First-principles data

According to DFT (PBE), ordered Al0.75In0.25N (Pm-3m, cubic) has a cell volume per atom of 9.9 Å^3/atom.